Compound & Space group & Case & Functional & Calculated band gap [eV] \\
\hline
monoclinic SnFBr & C2/m & at a pressure of 2 GPa & HSE06 hybrid DFT & 2.81 \\
Au2SiS3 & Cmc21 & - & HSE06 hybrid DFT & 2.04 \\